Computed values

At the DFT (PBEsol) level, RuPtCuAl [Pmmm, No. 47] (remark: doubtful: the cell and its end members may not have kept one structure) shows a ΔH$_{mix}$ relative to Pt$_{2}$CuAl (P4/mmm) and Ru$_{2}$CuAl (P4/mmm) of 23.86 meV atom⁻¹.